compound  space group  case  method  remark  result
rhombohedral Cu₃NiCo  R3m  -  AM05  -  average DOS within approximately ±0.2 eV of the Fermi level 0.824 states/eV per atom; spin polarisation near the Fermi level -41.28 %; largest on-site spin moment 1.553 μ_B
CoAl2TeO8  Cmmm  (100) surface, 9.2 Å film  DFT-r2SCAN  -  average DOS within approximately ±0.2 eV of the Fermi level 0.232 states/eV per atom; spin polarisation near the Fermi level -100 %; largest on-site spin moment 2.741 μ_B
cubic AlCuRh₂  Fm3̄m  (110) facet, d_slab = 10.4 Å  rev-vdW-DF2  doubtful  average DOS within approximately ±0.2 eV of the Fermi level 0.948 states/eV per atom
tetragonal NiIrBaAs₂  I4̄m2  (100) facet, d_slab = 4.0 Å  DFT-PBEsol  -  average DOS within approximately ±0.2 eV of the Fermi level 0.797 states/eV per atom
GaY₂Si₂  -  (100)-oriented film, thickness: approx. 8 Å, indexing: ordered cell  HISS  -  average DOS within approximately ±0.2 eV of the Fermi level 0.363 states/eV per atom
cubic AuMoTi₂  Fm3̄m  (110) facet, d_slab = 11.1 Å  DFT-r2SCAN  -  average DOS within approximately ±0.2 eV of the Fermi level 0.767 states/eV per atom
tetragonal AlGaAu₂Ba  I4̄m2  -  r2SCAN+D3(BJ)-ATM+SOC  -  average DOS within approximately ±0.2 eV of the Fermi level 0.541 states/eV per atom
tetragonal Al₄PtGe  P4/mmm  -  MS1  -  average DOS within approximately ±0.2 eV of the Fermi level 0.226 states/eV per atom
Zr2Ir6B  Fm-3m  (111) surface, 9.3 Å film  DFT-r2SCAN  -  average DOS within approximately ±0.2 eV of the Fermi level 0.336 states/eV per atom
monoclinic NbTaTi₃  C2/m  (110) facet, d_slab = 12.8 Å  HISS  -  average DOS within approximately ±0.2 eV of the Fermi level 0.895 states/eV per atom
orthorhombic ZnZr₃N  Cmcm  (110) facet, d_slab = 12.7 Å  HSEsol  -  average DOS within approximately ±0.2 eV of the Fermi level 0.642 states/eV per atom
monoclinic CuIrBa  C2/m  -  DFT-r2SCAN  -  average DOS within approximately ±0.2 eV of the Fermi level 0.362 states/eV per atom
tetragonal RhIrW₂  P4/mmm  -  DFT-HSE06  -  average DOS within approximately ±0.2 eV of the Fermi level 0.346 states/eV per atom; Fermi-surface average of v_F 8.922 10⁵ m/s
orthorhombic YAsO  Imm2  -  SG4  -  average DOS within approximately ±0.2 eV of the Fermi level 0.189 states/eV per atom
monoclinic ReMoS₃Se  P2/m  atomically thin sheet, 1-layer  r2SCAN+D3(BJ)  -  average DOS within approximately ±0.2 eV of the Fermi level 0.502 states/eV per atom
trigonal Eu₂O₂S  P3̄m1  (101̄1) facet, d_slab = 11.9 Å  DFT-PBEsol  -  average DOS within approximately ±0.2 eV of the Fermi level 1.655 states/eV per atom; spin polarisation near the Fermi level 99.99 %; largest on-site spin moment 6.153 μ_B
In₂ZnPdPt₂Hf₃  -  (010)-oriented film, approximately 13 Å in thickness, {10-10}-oriented with respect to the parent hexagonal axes  vdW-DF-cx  -  average DOS within approximately ±0.2 eV of the Fermi level 0.684 states/eV per atom
cubic IrLaGe  P2₁3  (001) facet, d_slab = 9.7 Å  DFT-PBEsol  -  average DOS within approximately ±0.2 eV of the Fermi level 0.603 states/eV per atom
rhombohedral AlGa₈Ni₆  R3̄  (101̄1) facet, d_slab = 11.1 Å  TASK  -  average DOS within approximately ±0.2 eV of the Fermi level 0.378 states/eV per atom
tetragonal NiMnCaP₂  I4̄m2  -  DFT-PBEsol  -  average DOS within approximately ±0.2 eV of the Fermi level 0.612 states/eV per atom; G_Hill 77.29 GPa; Hill-averaged Young's modulus 183.9 GPa; stiffness matrix element C11 261.5 GPa; stiffness matrix element C12 80.38 GPa; stiffness matrix element C13 65.42 GPa
hcp gold  P6₃/mmc  (112̄0) facet, d_slab = 8.5 Å  DFT-PBEsol  doubtful  average DOS within approximately ±0.2 eV of the Fermi level 0.210 states/eV per atom
La2Pd6Al  R-3m  (0001) surface, 17.4 Å film  DFT-PBEsol  -  average DOS within approximately ±0.2 eV of the Fermi level 0.310 states/eV per atom
Au4Ag3In2  C2/m  -  DFT-HSE06  -  average DOS within approximately ±0.2 eV of the Fermi level 0.246 states/eV per atom
HfTa2N  P4/nmm  (100) surface, 8.1 Å film  DFT-r2SCAN  doubtful  average DOS within approximately ±0.2 eV of the Fermi level 0.648 states/eV per atom
Cr3Pd2  -  (110) film, about 8 Å thick, with V for the outermost Cr  vdW-DF-C09  -  average DOS within approximately ±0.2 eV of the Fermi level 0.951 states/eV per atom
trigonal WNbTa₂C₂  P3m1  (112̄0) facet, d_slab = 6.2 Å  DFT (LDA)  -  average DOS within approximately ±0.2 eV of the Fermi level 0.798 states/eV per atom
tetragonal RhW  P4/mmm  (110) facet, d_slab = 5.8 Å  r2SCAN+rVV10  -  average DOS within approximately ±0.2 eV of the Fermi level 0.996 states/eV per atom
monoclinic Mo₈WNb₂  C2/m  (001) facet, d_slab = 20.4 Å  rev-vdW-DF2  -  average DOS within approximately ±0.2 eV of the Fermi level 0.708 states/eV per atom
trigonal Al₆Ni₃Pt  P3m1  (112̄0) facet, d_slab = 4.1 Å  SG4  -  average DOS within approximately ±0.2 eV of the Fermi level 0.753 states/eV per atom
CuZnTe2  P3m1  (11-20) surface, 4.1 Å film  DFT-r2SCAN  -  average DOS within approximately ±0.2 eV of the Fermi level 0.474 states/eV per atom
tetragonal RuThSi₃  I4mm  (100) facet, d_slab = 6.3 Å  DFT-HSE06  -  average DOS within approximately ±0.2 eV of the Fermi level 0.264 states/eV per atom
monoclinic In₂Nb₅  C2/m  (100) facet, d_slab = 9.9 Å  HISS  -  average DOS within approximately ±0.2 eV of the Fermi level 0.652 states/eV per atom